4H-SiC, cadmium atom occupying a silicon lattice site (CdSi), 4H polytype, charge +1, spin 3/2, on the hexagonal site of Si, about C3v symmetry, nucleus: C with 4 Si at 1.88 to 1.89 Å, 2.88 Å from the atom with the most spin, mean of 6 alike | r2SCAN on HSE06 geometries | Voronoi spin population of the atom: 0.062 electrons